First-principles data

amorphous Al2O3 with 7.2 OH per 100 Å² of surface, reaction MoO2Br2 → MoO2Br* + Br*, in-plane cell area 1.11 nm² | HSE06-D3(BJ)//r²SCAN+rVV10 (remark: not checked against measurements; one patch of a glass that a learned potential made; other bonds change too; the slab has a lower form) | ΔE, separated reactants → adsorbed products, annealed surface -1.79 eV
F replacing one Se atom in an isolated Janus MoSSe monolayer of 2H type | HSE (remark: such values missed their lab check) | donor level (+/0) above E_v 0.96 eV | donor level (+/0) below E_c 1.14 eV | defect level ε(+1/0) with respect to the vacuum level -5.11 eV
aqueous cleavage of the Si-N bond of Si(OSi(OH)3)(OH)2-NHSiH3 (a cluster model of nitride with silica on it) by acid hydrolysis with H3O⁺, 3 extra explicit H2O, [etchant] = 1 M, associative pathway | PBE0-D3(BJ)/SMD//B3LYP-D4 (remark: this method missed its lab check; the change with temperature is unreliable; ωB97M-V's Si-N barriers are far below those from measured etch rates) | log10 of the Eyring rate constant per bond (s⁻¹) at 80 °C and 1 M etchant 5.1 | log10 of the Eyring rate constant per bond (s⁻¹) at 160 °C and 1 M etchant 4.3
Al–amidinate cleavage in adsorbed [MeC(NMe)2]AlI yielding surface-bound AlI and MeC(NMe)2 fragments on Al/Ni-terminated NiAl(110), Me-amd: N,N'-dimethylacetamidinate | optB88-vdW//rev-vdW-DF2 (remark: this method puts whole depositions too far uphill) | ΔE_rxn (species adsorbed separately) 0.57 eV
bare Cu(111) surface, reaction Ru(EtCp)2 → Ru(EtCp)* + EtCp* (Ru(EtCp)2 = bis(ethylcyclopentadienyl)ruthenium) at a full inhibitor layer of 3-hexyne (bound by hexyne → C6H9* + ½ H2; 2.7 per nm²), in-plane cell area 1.48 nm² | optB88-vdW//r²SCAN+rVV10 (remark: not checked against measurements; a surface atom is drawn up, over an unknown barrier; from a constrained structure, not a true saddle) | ΔE‡ relative to the separated reactants 2.56 eV | activation barrier relative to the adsorbed state 3.36 eV | TS energy on the inhibited surface relative to that on the uninhibited surface, each at its best site 2.79 eV
H-containing amorphous SiOCN (11 at.% H, simulated as Si40O40N18C10H14), reaction Si-C + NH3 → Si-NH2 + H-C of one molecule with one Si-C bond, pre-reactive complex, one typical scissile bond (1.84 Å), attack at Si bearing 1 O and 3 C, leaving-group C attached to 2 H and 2 Si at 105°, 109° and 114° to the scissile bond | r²SCAN+rVV10 (remark: the glass is a bond-switching model; other bonds change too) | Si···C separation of the attacked centre and the leaving atom 1.84 Å | r(Si_attacked–N_molecule) 5.07 Å | N–H distance (N from the molecule, H the transferred atom) 1.02 Å | C···H distance (leaving atom to transferred atom) 4.32 Å
elementary step cyclo[CCHCH(O)CHCHCH]* + O* -> cyclo[CCCH(O)CHCHCH]* + OH* on the Rh(211) surface | harmonic transition-state theory on rev-vdW-DF2 (remark: this method missed its lab check on barriers) | log10 of the forward rate constant in site⁻¹ s⁻¹ at 200 °C and unit coverages 1.2 | log10 of the forward rate constant in site⁻¹ s⁻¹ at 300 °C and unit coverages 3.3 | log10 of the forward rate constant in site⁻¹ s⁻¹ at 400 °C and unit coverages 4.7 | log₁₀(k_−1/s⁻¹), reverse step, per site with θ = 1 for each reacting adsorbate, T = 300 °C -1.3
amorphous In-Ga-Zn oxide (In:Ga:Zn = 1:1:2), O atom (bonded to 2 Ga and 1 Zn at 1.87 to 1.91 Å), defect-free, quenched sample 6 | LAK on r²SCAN geometries (remark: such values missed their lab check; a learned potential made the glass) | nuclear quadrupole coupling constant C_Q of ¹⁷O 6.50 MHz
elementary step Ti(C2H5)Cl3(ads) + H(ads) → TiCl3(ads) + C2H6(ads) on the Al-terminated (110) surface of Al3Ti | harmonic transition-state theory on r²SCAN+rVV10//rev-vdW-DF2 (remark: the same calculation in rev-vdW-DF2 missed its lab check on barriers; may include the slab's own magnetism) | log₁₀(k_−1/s⁻¹), reverse step, per site with θ = 1 for each reacting adsorbate, T = 300 °C 1.5
a-In–Ga–Zn–O with cation ratio In:Ga:Zn = 1:3:6, In atom (neighbours O at 2.07, 2.12, 2.15, 2.30 and 2.34 Å; H at 2.05 Å; nearest metal Zn at 3.04 Å; 2.05 Å from the defect) at an O vacancy holding one H (charge 0; as H on metal; the missing O was bonded to 1 In, 1 Ga and 2 Zn; nearest metals Zn at 1.7 Å, Zn at 1.9 Å, Ga at 2.2 Å, In at 2.3 Å and Zn at 2.8 Å) | LAK on r²SCAN geometries (remark: a learned potential made the glass; it may ionize in a larger cell; this form is never the stable one in HSE06) | s-orbital spin population in the atom's PAW sphere 0.005 electrons | n_p↑ − n_p↓ within the atomic PAW sphere 0.006 electrons | d-orbital spin population in the atom's PAW sphere 0.003 electrons
Au(100) surface carrying 8.9 adsorbed bromine atoms per nm², with no termination before adsorption, 1.34 nm² slab cell | r²SCAN+rVV10 (remark: a rebuilt layer, which a real surface needn't reach; from a provisional projection) | ICOHP prior to modification, averaged over the intact Au–Au back bonds of a lifted surface Au that ends up bound to 2 added Br -0.83 eV | average ICOHP of the intact back bonds to Au after modification, for a lifted surface Au atom bonded to 2 added Br -1.17 eV
amorphous phase of SiO2, reaction Si-O + HF → Si-F + H-O of one molecule with one Si-O bond, single typical site: bond length 1.63 Å, Si under attack with 4 O neighbors, departing O with 2 Si neighbors and a bond angle of 126° | PBE0-D3(BJ) on r²SCAN+rVV10 geometries (remark: a learned potential made the glass; the highest of 2 saddles) | calculated E_g(Γ) at the transition state 8.09 eV
VC in Fm-3m, neutral V vacancy, reconstructed, with host C displaced off the lattice sites, removed V referred to the pure element | PBEsol on rescaled r²SCAN geometries (remark: not checked against measurements; run without spin, though r2SCAN would give the crystal moments) | formation enthalpy 4.19 eV
beta-Si3N4 in P6_3/m, point defect Mg_{Si}, charge 0, Cs symmetry, local vibrational mode: the 4th highest of 6, mostly of atoms other than the defect's Mg, in a phonon gap | r²SCAN (remark: its lab check passed, but had no case like this; a nearby empty level may soften the modes too much) | harmonic wavenumber shift Δν̃ of the ²⁶Mg-labelled defect relative to the ²⁴Mg defect -1.9 1/cm | change in harmonic vibrational frequency upon ¹⁵N labeling of one ¹⁴N located 1.96 Å from the Mg of the defect -16.6 1/cm
gaseous BCl(NEt2), name: chloro(diethylamido)boron | ωB97X-D3(BJ) | distance between the boron and chlorine atoms 1.760 Å | distance between the boron and nitrogen atoms 1.378 Å | bond angle ∠(Cl–B–N) 125 °
amorphous Al2O3 film on amorphous In3GaZn2O8, O atom (bonded to 1 N at 1.54 Å and 2 Al at 1.79 to 1.80 Å; bonded to the added N; 4.3 Å into the amorphous Al2O3 from the interface) at an O vacancy with added N (charge +1; 5.2 Å into the amorphous Al2O3 from the interface) in a stack | PBEsol ΔSCF on HSE06 geometries (remark: atoms' shifts narrowly missed their lab check; one small model of the interface; includes a wider rearrangement of the stack; a final state kept from drawing electrons into an empty level) | O 1s core-level shift (CLS) referenced to the same atom in the defect-free cell 1.62 eV | initial-state term of ΔE_B(O 1s) relative to the same atom in the defect-free model 2.04 eV | screening part of the defect-induced O 1s core-level shift (same atom, with vs. without the defect) -0.42 eV
amorphous Al2O3 on amorphous InGaZn4O7, added N atom (bonded to 1 H at 1.02 Å and 3 Zn at 1.94 to 2.03 Å; 2.0 Å into the amorphous InGaZn4O7 from the interface) at N on O's site with added H (charge 0; 1.7 Å into the amorphous InGaZn4O7 from the interface) in a stack | HSE06 ΔSCF (remark: atoms' shifts narrowly missed their lab check; one small model of the interface; a lower structure may be missing) | binding energy (BE) of nitrogen 1s electrons referred to the top of the valence band of amorphous InGaZn4O7, calibrated using one measured line 394.91 eV
bare Mo(110) surface, reaction Mo(NMe2)4 → C8H23MoN4* + H* (by C-H scission; Mo(NMe2)4 = tetrakis(dimethylamido)molybdenum) at a full inhibitor layer of aniline (bound by aniline → C6H6N* + ½ H2; 2.6 per nm²), 10 Pa gas pressure, 1.54 nm² cell | transition-state theory on optB88-vdW//r²SCAN+rVV10 (remark: not checked against measurements; an unconfirmed saddle; assumes that the H is carried off; other bonds change too; the inhibitors move aside, over an unknown barrier; with estimated vibrations) | common logarithm of the net per-site reaction rate in s⁻¹ at 150 °C, competition from other reactions ignored -14.1 | common logarithm of the net per-site reaction rate in s⁻¹ at 250 °C, competition from other reactions ignored -12.4 | common logarithm of the net per-site reaction rate in s⁻¹ at 350 °C, competition from other reactions ignored -11.3
Cl-terminated Si(100)-(2×1), one Cl per dimer atom, etch step (*Ge)2SiCl2 + Cl2(g) → (*Ge)SiCl3 + *GeCl (Cl2 breaking the Si-Ge back bond; once the site has reacted with 1 Cl2; Ge in place of three of the site's Si neighbours), 1.18 nm² slab cell | transition-state theory on RPBE//r²SCAN+rVV10 (remark: r2SCAN+rVV10 missed its lab check on barriers; a lower path may exist; includes the strain of a crowded layer) | log10 of the rate per vacant site in s⁻¹ for barrier crossing from the gas phase, 1 Torr and 25 °C -20.3 | log10 of the rate per vacant site in s⁻¹ for barrier crossing from the gas phase, 1 Torr and 250 °C -10.6 | log10 of the rate per vacant site in s⁻¹ for barrier crossing from the gas phase, 1 Torr and 600 °C -5.3
clean Si(001) 2×1, reaction AsH2C(CH3)3(g) → AsHC(CH3)3* + H* (dissociative adsorption; AsHC(CH3)3 goes to the Si atom and H to the Ge atom) at the two atoms of one dimer (bare Si and bare Ge), in-plane supercell area 2.36 nm² | transition-state theory on r²SCAN+rVV10 (remark: this method missed its lab check on barriers) | log₁₀ of the first-order rate constant for reaction from the adsorbed state, in s⁻¹, at 400 °C 8.0 | log₁₀ of the first-order rate constant for reaction from the adsorbed state, in s⁻¹, at 600 °C 9.1 | log₁₀ of the first-order rate constant for reaction from the adsorbed state, in s⁻¹, at 800 °C 9.8 | log₁₀ of the first-order rate constant for reaction from the adsorbed state, in s⁻¹, at 1000 °C 10.3
pristine Ru(0001), O atom (bonded to H and C, and to Ru of the surface) of intact adsorbed MeOH, coverage 0.99 × 10¹⁴ cm⁻² | PBEsol ΔSCF on r²SCAN+rVV10 geometries (remark: not checked against measurements) | core-level O 1s binding-energy shift (relative to O bonded to H and C in gaseous MeOH, after adding the adsorbate-free surface's work function) -0.95 eV
pyridine adsorbed on hydroxylated monoclinic HfO2(001), with 7.6 bridging OH per nm², undissociated, 0.95 molecules/nm² | RPA+rSE@PBEsol//r²SCAN+rVV10 (remark: not checked against measurements) | ΔE_ads (negative means binding) -1.13 eV
monoclinic Y2Mo3Si4 in P2_1/c, after r2SCAN structural relaxation, unit cell with c < a < b | HSE | v_F (Fermi-surface average) 2.98 ×10⁵ m/s
Ga2O3 (amorphous), O atom (bonded to 3 Ga; 3.78 Å from the defect) at an O vacancy holding one H (charge +1; as H on metal; the missing O was bonded to 3 Ga; nearest metals Ga at 1.8 Å, Ga at 2.0 Å, Ga at 2.3 Å, Ga at 3.1 Å and Ga at 3.2 Å) | LAK on r²SCAN geometries (remark: such values missed their lab check; a learned potential made the glass) | nuclear quadrupole coupling constant C_Q of ¹⁷O 5.94 MHz